First-principles data

cubic boron arsenide (BAs) (F-43m, #216), substitutional O on the As site at the B-core 30° Shockley partial, Burgers vector 1/6⟨112⟩, line along ⟨110⟩, glide plane (111), core structure: glide set, with its core atoms paired along the line, one defect per 13.5 Å of line by HSE06 on r2SCAN geometries (remark: the same calculation in r2SCAN missed its lab check in Si; an electronic state is unsure) => segregation energy to the dislocation for charge state 0, sign chosen so that positive means attraction 1.66 eV, segregation energy to the dislocation for charge state +1, sign chosen so that positive means attraction 1.86 eV, segregation energy to the dislocation for charge state -1, sign chosen so that positive means attraction 1.70 eV
surface reaction SiCl2(CH3)2_ads → SiCl2CH3_ads + CH3_ads over Ni(111) by optB88-vdW//rev-vdW-DF2 (remark: not checked against measurements) => energy change of the surface reaction, each species adsorbed on its own -0.45 eV
amorphous GeO2, reaction Ge-O + CH3OH → Ge-OCH3 + H-O of one molecule with one Ge-O bond, at one 1.77 Å bond picked for a low transition state, with the attacked Ge bonded to 4 O, and the leaving O to 2 Ge at an angle of 124° to the bond by r2SCAN+rVV10 (remark: a learned potential made the glass) => calculated band gap at Γ of the host cell before the molecule is added 3.92 eV, calculated band gap E_g of the simulation cell (Γ point, pre-reactive complex) 3.65 eV, calculated supercell bandgap at the Γ point in the transition state 3.54 eV, calculated Γ-point electronic gap of the cell in the reaction's final state 3.46 eV
hexagonal tantalum nitride (TaN) (P-62m, #189), Fe diffusing by the vacancy mechanism, Ta-site species + V_Ta pair, chemical-potential range cut off by elemental precipitation or spontaneous vacancies, stability against other compounds not imposed by DFT (r2SCAN) (remark: this method missed its lab check; may not be converged with the cell's size; diffusion in real samples may be far faster) => activation energy of diffusion with equilibrium vacancies, Ta-rich 6.66 eV, activation energy of diffusion with equilibrium vacancies, N-rich 3.96 eV
trigonal diniobium nitride (Nb2N) (P-31m, #162), solute Ta atoms, chemical potentials bounded by the elemental phases or spontaneous vacancy formation, competing compounds not considered by optB86b-vdW on r2SCAN geometries (remark: the same calculation in r2SCAN missed its lab check) => Nb-rich equilibrium activation enthalpy of diffusion via V_Nb, with its most stable site as the zero of energy 6.45 eV, N-rich equilibrium activation enthalpy of diffusion via V_Nb, with its most stable site as the zero of energy 4.87 eV
aqueous conversion of [Ru(NH3)4(H2O)2]⁴⁺ (octahedral, triplet) to [Ru(NH3)4(H2O)3]⁴⁺ (capped trigonal prismatic, singlet), water in the balanced reaction taken as liquid by LC-ωPBE-D3(BJ)/SMD//B3LYP-D4 with no outer waters (remark: not checked against measurements) => standard Gibbs energy difference (products − reactants) at 25 °C 38.9 kJ mol⁻¹
monoclinic hafnium oxide, pair made of an Y substitutional on Hf and interstitial Li, charge -1, spin 1/2, about C1 symmetry, nucleus: Li with 5 O at 1.84 to 2.12 Å and 2 Hf at 2.44 to 2.59 Å, part of the defect, 2.44 Å from the atom with the most spin by PBEsol on HSE06 geometries (remark: this charge is never the stable one) => isotropic hyperfine constant a(⁷Li) -0.19 MHz, ⁷Li dipolar hyperfine coupling T (A∥ = a_iso + 2T) 0.58 MHz, ⁷Li quadrupole coupling constant (QCC) -0.28 MHz, Voronoi spin population of the atom 0.009 electrons
baddeleyite (zirconia), Co substitutional on Zr, charge +1, spin 2, about C1 symmetry, nucleus: Zr with 7 O at 2.04 to 2.28 Å, 3.15 Å from the atom with the most spin by hybrid DFT (HSE06) (remark: hardly checked against measurements for such a metal; a lower, rearranged state exists; the ground state is unsure; the isotropic part is numerically unsure by about 3 MHz; the isotropic part lacks core polarization) => isotropic ⁹¹Zr HFCC -2.86 MHz
hydroxylated (0001) surface of α-Al2O3 at a bridging OH coverage of 15.3 nm⁻², band of the skeletal bend at CH bonded to two C and Ru (mixed with the antisymmetric Ru-C stretch of CH bonded to two C and Ru; 2 modes per cell) at the reacting site after the step O-H* + RuCp2 → O-Ru(C5H5)* + CpH, lateral cell size 1.4 nm² by rev-vdW-DF2 (remark: not checked against measurements; the product may have lower forms) => IR intensity per cell with the field normal to the surface 6.1 km/mol
the reaction Al(CH3)* → Al* + CH3* on Al/Ir-terminated IrAl(110) precovered with 9.8 Al per nm², 1.02 nm² cell by optB88-vdW//rev-vdW-DF2 (remark: the same calculation in rev-vdW-DF2 missed its lab check on clean surfaces' barriers; an adsorbed state may be short-lived; the search may have missed a lower arrangement of the layer) => energy barrier for the surface reaction from the adsorbed initial state 0.50 eV
single Mn adatom on 1.5% biaxially tensile-strained Ir(111) by transition-state theory on PBEsol with r2SCAN+rVV10's prefactor (remark: not checked against measurements) => rate constant k_hop(25 °C) per path, easiest direction 2.4e+08 s⁻¹, rate constant k_hop(100 °C) per path, easiest direction 1.5e+09 s⁻¹, rate constant k_hop(250 °C) per path, easiest direction 1.3e+10 s⁻¹, rate constant k_hop(400 °C) per path, easiest direction 4.2e+10 s⁻¹
amorphous Al2SiO5, reaction Al-O + HCl → Al-Cl + H-O of one molecule with one Al-O bond, at one 1.75 Å bond picked as typical, with the attacked Al bonded to 4 O, and the leaving O to 1 Si and 2 Al at angles of 116° and 150° to the bond, with the molecule beside it, before it reacts by r2SCAN+rVV10 (remark: a learned potential made the glass) => net charge on the attacked Al by Bader partitioning 2.48 e, partial charge (Bader) on the leaving O -1.70 e, net atomic charge of the molecule's Cl from Bader analysis -0.39 e, atoms-in-molecules (AIM) net charge of the transferred hydrogen 0.32 e
In-Ga-Zn oxide (amorphous, 10:1:1 metal atomic ratio), O atom (neighbours Ga at 1.88 Å (which has 5 O), Zn at 1.93 Å (4 O), In at 2.13 Å (5 O); 1.88 Å from the defect) at an O vacancy (charge +2; the missing O was bonded to 2 In and 1 Zn; nearest metals Zn at 2.2 Å, In at 2.3 Å, In at 2.9 Å, Ga at 3.0 Å and In at 3.6 Å), 1 eV smearing, energy calibration from the experimental ZnO peak position by LAK with a full core hole on r2SCAN geometries (remark: such values missed their lab check; a learned potential made the glass) => O K-edge XANES peak energy (peak 5 of 5) 547.3 eV
NH2NH adsorbed on Mo(321) already carrying 9.0 CO adsorbates per square nanometre, simulation cell of 1.11 nm² in the surface plane by optB88-vdW//rev-vdW-DF2 (remark: the same calculation in rev-vdW-DF2 missed its lab check on clean surfaces; the layer rearranges into a higher form than its reference, and a lower one may exist; the layer has a lower arrangement that the search missed; the search may have missed a lower arrangement of the layer) => ΔE_form (ref. NH3(g) and H2(g)) -0.29 eV, weakening of adsorption relative to the clean surface (positive if weaker) 0.07 eV
wet-etch step in which H3PO4 in water breaks the Al-As bond of the AlAs cluster model Al(OH)2(H2O)-AsH2, with 3 extra explicit water molecules and 1 M etchant, route where the new group first attaches to the metal by ωB97M-V/SMD//B3LYP-D4 (remark: this method missed its lab check; includes the metal's uptake of water; the metal may hold too few waters) => electronic energy of the third intermediate relative to the separated reactants, with the bond whole and a new group other than water on the metal -140.3 kJ mol⁻¹, electronic energy of the fourth saddle point (Al–As dissociation step) relative to the separated-reactant asymptote -135.2 kJ mol⁻¹, ΔE_elec of the product complex vs. separated reactants -184.6 kJ mol⁻¹
amorphous SiO2 with 4.1 OH groups per square nanometer, reaction O-H* + O-WCl5* → (O)2WCl4* + HCl (later ligand exchange; following O-H* + WCl6 → O-WCl5* + HCl; the grafted W is bonded to one O of the surface), 1.45 nm² slab cell by r2SCAN+rVV10 (remark: not checked against measurements; may be largely strain; one patch of a glass that a learned potential made) => reaction energy to the separated products 0.80 eV, energy of reaction to the adsorbed products (desorption not included) 0.51 eV, energy of desorption of the gaseous product 0.29 eV